{"formula": "ordered In0.5Al0.5Sb", "sg": "P-4m2", "case": "biaxially strained by +1% in the (001) plane", "xc": "PBEsol", "unit cell dimension a [Å]": 4.526, "c-axis length [Å]": 6.263}